Simulation summary

- SeS₇ (space group P1): HSE03 (remark: doubtful) hole mass (harmonic mean over directions) 1.155 m_e
- ordered InAs₀.₅Sb₀.₅ (space group C2/m): DFT (PBEsol) formation energy -0.02 eV per atom
- Ag3Cu (space group R-3m): DFT (PBEsol) bulk modulus 127 GPa
- Ca₃Mg₂Au₃ (space group P6₃/mcm): DFT (r2SCAN) density of states within about 0.4 eV of the Fermi level 0.517 states/eV per atom
- Mg₁₄ZnGa (space group P6̄m2), neutral H in an interstitial position, 48-site supercell: r²SCAN-L density of states within about 0.4 eV of the Fermi level 0.360 states/eV per atom
- Ga5PAs3Sb (space group R3m), (11-20) surface, 8.1 Å film: hybrid DFT (HSE06) calculated smallest direct gap 1.932 eV
- Mg₄Pt₅Al (110) surface (space group P4/mmm), film thickness 8.3 Å: hybrid DFT (HSE06) calculated band gap 0.00 eV
- MoCu (space group P4/mmm), V substituting for Mo, 1 in 16: hybrid DFT (HSE06) substitution energy -0.30 eV
- Mg₃Zn₅S₅Se₃ (space group Pm), In substitutional on Zn (site 4 of 5), on 1 of 10 sublattice sites: hybrid DFT (HSE06) substitution energy 2.00 eV
- Y₄IrTe₃ (space group Cmmm), neutral Y vacancy (next to 1 Ir and 5 Te), 32-site supercell: SG4 density of states within about 0.4 eV of the Fermi level 0.572 states/eV per atom
- V₄W₅ (space group I4/mmm), neutral antisite vanadium on the W sublattice (14-fold site), W-rich limit, 27-atom supercell: hybrid DFT (HSE06) (remark: doubtful: it includes the strain energy of another functional's geometry) formation energy 0.44 eV
- BaMo2F8 (space group Immm), (010) surface, 4.2 Å film: WC (remark: not the ground state) largest spin moment on one atom 2.422 μB